* Os [P63/mmc], free-standing 0.64 nm diameter [0001] nanowire, 10 atoms per repeat, 300 K, current along the wire: PBEsol + non-self-consistent spin-orbit coupling on rescaled r2SCAN geometries (remark: not checked against measurements; functionals differ widely on its moments; run without spin, though it may be magnetic) ballistic conductance (Fermi level shifted by -0.2 eV) 4.75 G₀, ballistic conductance (Fermi level shifted by -0.1 eV) 5.74 G₀, ballistic conductance (Fermi level shifted by +0.1 eV) 4.88 G₀, ballistic conductance (Fermi level shifted by +0.2 eV) 4.83 G₀
* titanium(III) nitride [Fm-3m, #225], freestanding nanowire (growth direction [110], diameter 1.21 nm), 36 atoms per repeat, as Ti18N18, 300 K, current along the wire: RPBE on rescaled r2SCAN geometries (remark: not checked against measurements; very sensitive to the Fermi level) ballistic conductance (Fermi level shifted by -0.2 eV) 4.67 G₀, ballistic conductance (Fermi level shifted by -0.1 eV) 3.86 G₀, ballistic conductance (Fermi level shifted by +0.1 eV) 5.06 G₀, ballistic conductance (Fermi level shifted by +0.2 eV) 6.30 G₀
* IrAl [Pm-3m, #221], freestanding nanowire (growth direction [111], diameter 1.33 nm), 54 atoms per repeat, as Al27Ir27, 300 K, current along the wire: RPBE on rescaled r2SCAN geometries (remark: not checked against measurements; functionals differ widely on its moments; its moments gain little, and may vanish with more k-points; the k-mesh may miscount a channel) ballistic conductance 7.06 G₀, ballistic conductance per cross-sectional area 0.382 ×10¹⁵ S/m², ratio to the bulk's ballistic conductance per area 1.17, ratio to the bulk's conductivity (at the same constant relaxation time) 0.350
* copper [Fm-3m, #225], freestanding nanowire (growth direction [110], diameter 1.02 nm), 18 atoms per repeat, 300 K, current along the wire: DFT (r2SCAN) (remark: not checked against measurements) ballistic conductance (Fermi level shifted by -0.2 eV) 12.4 G₀, ballistic conductance (Fermi level shifted by -0.1 eV) 11.1 G₀, ballistic conductance (Fermi level shifted by +0.1 eV) 11.2 G₀, ballistic conductance (Fermi level shifted by +0.2 eV) 12.3 G₀